{"formula": "H at the Rh(111)/α-quartz SiO₂(0001) coincidence interface with O-terminated SiO₂", "case": "one solute atom per 0.81 nm², matched at 13:4 surface cells, rotated by 13.9°, SiO2 strained by -1.5% and -1.5%", "xc": "PBEsol", "remark": "not checked against measurements; an idealized interface, with no sites tried inside the SiO2", "minimum segregation energy over all sites, relative to an interstitial site in bulk Rh (negative if bound) [eV]": -1.65}